Computed values

According to r2SCAN, TiLaO$_2$N (101) in #24 has a surface energy of 1.48 J m⁻². At the r2SCAN level, WY$_6$O$_{12}$ (21$\bar{3}$1) in #148 shows a surface energy of 1.04 J m⁻². At the r2SCAN level, Fe$_{13}$Ge$_2$ (131) in #2 shows a surface energy of 2.21 J m⁻². According to r²SCAN+U, TaCrSr$_2$O$_6$ (100) in #225 has a surface energy of 1.40 J m⁻². At the r2SCAN level, Ti$_7$ZrCa$_{32}$N$_{32}$ (1$\bar{1}$0) in #1 shows a surface energy of 1.10 J m⁻². According to r2SCAN, CuGe$_2$As$_3$ (001) in #9 has a surface energy of 0.70 J m⁻². According to r2SCAN, ordered HgTe$_{0.75}$S$_{0.25}$ (100) in #115 has a surface energy of 0.15 J m⁻². At the r2SCAN level, RuV$_2$Ge (111) in #40 shows a surface energy of 2.35 J m⁻². According to r²SCAN+U, rock-salt MnO (100) has a surface energy of 0.80 J m⁻². According to r²SCAN+rVV10, CuGeON (100) in #26 has a surface energy of 1.75 J m⁻². At the r²SCAN+rVV10 level, the (210) surface of Zn3O(SO4)2 in C2/c shows a surface energy of 0.74 J m⁻². At the r2SCAN level, Pd$_7$Ca$_3$B$_2$ (10$\bar{1}$4) in #166 shows a surface energy of 1.25 J m⁻².